the aqueous conversion of [Ag(C2H4NO2)(H2O)3] (distorted seesaw, singlet, ligand bound by 1 amine N) to [Ag(C2H4NO2)(H2O)2] (T-shaped, singlet, ligand bound by 1 amine N), balanced by liquid water; ligand, in any protonation state: glycinate by PBE0-D3(BJ)/SMD//B3LYP-D4 with no outer waters (remark: not checked against measurements) → ΔG° at 25 °C -1.8 kJ/mol